According to CCSD(T)//ωB97X-D3(BJ), the removal of one chlorine atom from an isolated ClCO molecule to leave CO (remark: not checked against measurements) has a bond dissociation energy at 0 K of 0.21 eV.

According to PBE0-D3(BJ)//ωB97X-D3(BJ), the removal of one chlorine atom from an isolated WCl$_{4}$ molecule to leave WCl$_{3}$ (remark: not checked against measurements) has a bond dissociation energy at 0 K of 3.84 eV.

At the PBE0-D3(BJ)//ωB97X-D3(BJ) level, the gas-phase dissociation SnMe3(NEt2) → SnMe3 + NEt2 (remark: not checked against measurements) shows a bond dissociation energy at 0 K of 2.54 eV.

According to B2GP-PLYP-D3(BJ)//ωB97X-D3(BJ), the gas-phase dissociation GaH3(NMe3) → GaH3 + NMe3 (remark: not checked against measurements) has a bond dissociation energy at 0 K of 1.14 eV.

According to r2SCAN-D4//ωB97X-D3(BJ), the gas-phase dissociation Ti(CH2SiMe3)Cl3 → TiCl3 + CH2SiMe3 (remark: not checked against measurements) has a bond dissociation energy at 0 K of 2.46 eV.

At the r2SCAN-D4//ωB97X-D3(BJ) level, the gas-phase dissociation SiMe3(CH2tBu) → SiMe3 + CH2tBu (remark: not checked against measurements) shows a bond dissociation energy at 0 K of 3.41 eV.

According to r2SCAN-D4//ωB97X-D3(BJ), bond scission in a free Mo(C$_{2}$H$_{4}$)(CO)$_{3}$ molecule to form Mo(C$_{2}$H$_{4}$)(CO)$_{2}$ and CO (remark: not checked against measurements) has a bond dissociation energy at 0 K of 2.16 eV.

At the r2SCAN-D4//ωB97X-D3(BJ) level, the gas-phase dissociation Zn(EtCp) → Zn + EtCp (remark: not checked against measurements) shows a bond dissociation energy at 0 K of 0.66 eV.

At the B2GP-PLYP-D3(BJ)//ωB97X-D3(BJ) level, the gas-phase dissociation ScCl3(PH3) → ScCl3 + PH3 (remark: not checked against measurements) shows a bond dissociation energy at 0 K of 1.03 eV.

According to CCSD(T)//ωB97X-D3(BJ), the removal of one fluorine atom from an isolated IF$_{6}$ molecule to leave IF$_{5}$ (remark: not checked against measurements) has a bond dissociation energy at 0 K of 0.86 eV.

According to ωB97M-V//ωB97X-D3(BJ), the reaction CuO(g) → Cu(g) + O(g) (remark: not checked against measurements) has a bond dissociation energy at 0 K of 2.85 eV.

At the ωB97M-V//ωB97X-D3(BJ) level, the gas-phase dissociation CoCp(CNMe) → Co(CNMe) + Cp (CNMe: methyl isocyanide) (remark: not checked against measurements; spin-contaminated) shows a bond dissociation energy at 0 K of 3.81 eV.

At the r2SCAN-D4//ωB97X-D3(BJ) level, the gas-phase dissociation GeMe3(OCH2CF3) → GeMe2(OCH2CF3) + CH3 (remark: not checked against measurements) shows a bond dissociation energy at 0 K of 3.14 eV.

At the CCSD(T)//ωB97X-D3(BJ) level, the removal of one fluorine atom from an isolated WF$_{2}$Cl$_{2}$ molecule to leave WFCl$_{2}$ (remark: not checked against measurements) shows a bond dissociation energy at 0 K of 4.94 eV.

At the ωB97M-V//ωB97X-D3(BJ) level, the gas-phase dissociation TeOF2 → TeOF + F (remark: not checked against measurements) shows a bond dissociation energy at 0 K of 4.07 eV.

According to ωB97M-V//ωB97X-D3(BJ), the gas-phase dissociation CF2=CFCH=CH2 → CH2CHCCF2 + F (parent molecule: 1,1,2-trifluoro-1,3-butadiene) (remark: not checked against measurements) has a bond dissociation energy at 0 K of 4.84 eV.

According to CCSD(T)//ωB97X-D3(BJ), bond scission in a free GeH(OH)$_{2}$ molecule to form GeH(OH) and OH (remark: not checked against measurements) has a bond dissociation energy at 0 K of 2.74 eV.

According to PBE0-D3(BJ)//ωB97X-D3(BJ), the removal of one hydrogen atom from an isolated MoH$_{2}$F$_{3}$ molecule to leave MoHF$_{3}$ (remark: not checked against measurements) has a bond dissociation energy at 0 K of 1.67 eV.

According to B2GP-PLYP-D3(BJ)//ωB97X-D3(BJ), the gas-phase dissociation Ta(NEt)Br3 → Ta(NEt)Br2 + Br (remark: not checked against measurements) has a bond dissociation energy at 0 K of 4.41 eV.

According to PBE0-D3(BJ)//ωB97X-D3(BJ), the gas-phase dissociation TiCpMe2 → TiMe2 + Cp (remark: not checked against measurements) has a bond dissociation energy at 0 K of 4.04 eV.

At the ωB97M-V//ωB97X-D3(BJ) level, the gas-phase dissociation Hf(NH2)(NMe2)3 → Hf(NH2)(NMe2)2 + NMe2 (remark: not checked against measurements) shows a bond dissociation energy at 0 K of 4.11 eV.

According to r2SCAN-D4//ωB97X-D3(BJ), bond scission in a free AsCl$_{2}$(SH) molecule to form AsCl$_{2}$ and SH (remark: not checked against measurements) has a bond dissociation energy at 0 K of 2.44 eV.

At the CCSD(T)//ωB97X-D3(BJ) level, the removal of one fluorine atom from an isolated IrF$_{3}$ molecule to leave IrF$_{2}$ (remark: not checked against measurements) shows a bond dissociation energy at 0 K of 3.07 eV.

At the CCSD(T)//ωB97X-D3(BJ) level, the dissociation of gaseous Zn(OSiH$_{3}$) into Zn and SiH$_{3}$O (remark: not checked against measurements) shows a bond dissociation energy at 0 K of 2.21 eV.

According to r2SCAN-D4//ωB97X-D3(BJ), the gas-phase dissociation Hf(NMe2)2(OH)2 → Hf(NMe2)(OH)2 + NMe2 (remark: not checked against measurements) has a bond dissociation energy at 0 K of 3.69 eV.

According to B2GP-PLYP-D3(BJ)//ωB97X-D3(BJ), the gas-phase dissociation PhOMe → C7H7O (SMILES [CH2]Oc1ccccc1) + H (parent molecule: anisole) (remark: not checked against measurements) has a bond dissociation energy at 0 K of 4.05 eV.

At the r2SCAN-D4//ωB97X-D3(BJ) level, bond scission in a free SiH(CF$_{3}$) molecule to form SiH and CF$_{3}$ (remark: not checked against measurements) shows a bond dissociation energy at 0 K of 2.78 eV.

According to PBE0-D3(BJ)//ωB97X-D3(BJ), bond scission in a free Si(NCO)$_{2}$ molecule to form Si(NCO) and NCO (remark: not checked against measurements) has a bond dissociation energy at 0 K of 4.66 eV.

According to ωB97M-V//ωB97X-D3(BJ), the removal of one bromine atom from an isolated GeBr$_{4}$ molecule to leave GeBr$_{3}$ (remark: not checked against measurements) has a bond dissociation energy at 0 K of 2.97 eV.

According to PBE0-D3(BJ)//ωB97X-D3(BJ), the gas-phase dissociation Li(dmae) → Li + dmae (dmae: 2-dimethylaminoethoxo) (remark: not checked against measurements) has a bond dissociation energy at 0 K of 3.92 eV.

According to r2SCAN-D4//ωB97X-D3(BJ), bond scission in a free ZnCl$_{2}$(C$_{2}$H$_{4}$) molecule to form ZnCl$_{2}$ and C$_{2}$H$_{4}$ (remark: not checked against measurements) has a bond dissociation energy at 0 K of 0.37 eV.

At the B2GP-PLYP-D3(BJ)//ωB97X-D3(BJ) level, the removal of one chlorine atom from an isolated SiHClI$_{2}$ molecule to leave SiHI$_{2}$ (remark: not checked against measurements) shows a bond dissociation energy at 0 K of 4.39 eV.